crystal	case	method	remark	result
reaction Al(C2H5)2(acac)* → Al(C2H5)(acac)* + C2H5* on Al/Cu-terminated η2-CuAl(001) (axes b < c < a)	acac: acetylacetonate	harmonic transition-state theory on optB88-vdW//rev-vdW-DF2	the same calculation in rev-vdW-DF2 missed its lab check on barriers; the saddle has no imaginary mode on a rigid slab	lg(k<sub>fwd</sub>/s⁻¹) at 200 °C 5.5; lg(k<sub>fwd</sub>/s⁻¹) at 300 °C 6.6; lg(k<sub>fwd</sub>/s⁻¹) at 400 °C 7.4; log10 k<sub>b</sub> (s⁻¹ per site, unit coverages) at 300 °C 0.6; base-10 logarithm of the reactive sticking coefficient at 300 °C 0.0
reaction AlH3(N(CH3)3)* → AlH3* + N(CH3)3* on Al/Ir-terminated IrAl(110) precovered with 9.8 F per nm²	periodic surface cell of 1.02 square nanometres	harmonic transition-state theory on RPBE//rev-vdW-DF2	the surface itself rearranges; a bond is so stretched that an adsorbate may be little more than its pieces; the layer rearranges into a lower form than its reference; it may split as it lands; the layer has a lower arrangement that the search missed; counts from the reactant's rearranged layer; the search may have missed a lower arrangement of the layer; may include a further rebuilding of the surface; no saddle was found on the path; may be too fast, as any rise to the separated fragments isn't counted	lg(k<sub>fwd</sub>/s⁻¹) at 200 °C 11.1; lg(k<sub>fwd</sub>/s⁻¹) at 300 °C 12.0; lg(k<sub>fwd</sub>/s⁻¹) at 400 °C 12.6